With PET-MAD-S 1.6 (machine-learned potential), we obtain for ordered Sr0.25Ca0.75Mg2 (P3m1) a transverse wave speed cT in a polycrystalline solid of 3.123 km s⁻¹ and an elastic Debye temperature θD of 333.1 K.
With PBEsol, we obtain for ordered Sn0.5Ge0.25Si0.25 (P3m1) (-0.75% biaxial strain in the (0001) plane) a computed highest occupied to lowest unoccupied eigenvalue gap of 0.000 eV.
Calculations on Si3Ge5 (P-43m) with GFN1-xTB (tight binding) yield an incompressibility of 74 GPa.
Calculations on CaIn2O4 (calcium indium oxide) (I41/amd) with PBEsol yield a cell parameter a of 6.561 Å and a c lattice constant of 9.278 Å.
Calculations on a (1 1 1)-oriented surface of Ag (9.6 Å thin film) with r²SCAN (remark: doubtful: it includes the strain energy of another functional's geometry) yield a surface formation energy of 0.88 J m⁻². When Ag (Fm-3m) is measured, the mean surface energy is 1.14 J/m² (crystal-vapour).
With PBEsol, we obtain for the (111) surface of bcc Fe (Im-3m) (4.9 Å film) an average distance from each atom to its closest neighbor of 2.368 Å, a height difference between the highest and lowest nuclei in the film of 3.795 Å and a minimum interatomic distance of 2.331 Å.
With PBE+D3(BJ), we obtain for ordered BiSbSe1.5Te1.5 (Pm) an atomic volume of 29.8 Å³/atom.
With HSE06, we obtain for a (0 0 1)-oriented surface of rock-salt LiCl (7.7 Å thin film) a computed lowest direct bandgap of 7.045 eV. Measurements on bulk LiCl (rock salt, Fm-3m) find a band gap of 9.4 eV (mostly low-temperature values).